{"formula": "t-NbLaO4(001)", "case": "slab thickness = 11.5 Å", "xc": "SCAN", "IP [eV]": 7.2}
{"formula": "WTe2", "case": "Re atom occupying a W lattice site in a sheet, 1-in-12 replacement", "xc": "PBEsol", "E_vac − E_F [eV]": 3.6}
{"formula": "SnS2(001)", "sg": "Fd-3m", "case": "slab thickness = 10.6 Å", "xc": "PBE", "calculated minimum direct band gap [eV]": 0.859, "lab value": "bulk SnS2 (CdI2 type (C6), P-3m1): smallest direct gap = 2.88 eV (direct transition, optical absorption)"}
{"formula": "PbAs2O6", "sg": "P-31m", "xc": "PBEsol", "B_0 [GPa]": 121}
{"formula": "Heusler Ni2MnSn", "sg": "Fm-3m", "case": "(110) surface, 6.3 Å film", "xc": "r2SCAN", "magnetic moment per atom [μB/atom]": 1.2}
{"formula": "Zr4AuP", "sg": "P4/mcc", "case": "(101) surface, 4.1 Å film", "xc": "PBE", "E_vac − E_F [eV]": 3.1}
{"formula": "MoSiC2", "sg": "R3m", "case": "Bi atom occupying a Si lattice site, 1-in-7 replacement", "xc": "PBEsol", "remark": "doubtful: the average over energy may be far from the value at the Fermi level itself, and can even change the other way", "average DOS within approximately ±0.4 eV of the Fermi level [states/eV per atom]": 0.489}
{"formula": "Li4Cl3Br(11-20)", "sg": "R-3m", "case": "slab thickness = 5.6 Å", "xc": "PET-OMat-S (machine-learned potential)", "surface energy [J/m^2]": 0.3}